Formula	Case	Theory	Remark	Minimum Mn-Ni distance [angstrom]	Minimum Mn-Si distance [angstrom]	Bader charge on the manganese solute [e]	Δδ_n (normal expansion, relative to clean GB) [angstrom]	Moment on the Mn solute atom [μB]
Mn substituting for Si at the (101) twin boundary in MnP-type NiSi	1.98 solute atoms per nm²	DFT (r2SCAN)	a lower structure may exist	2.45	2.75	0.85	0.05	3.94